Calculated properties

Task: estimate the GW (G0W0@r2SCAN) result for TaTiGaO₆ [No. 102] (start: r²SCAN).
Answer: calculated band gap 3.8 eV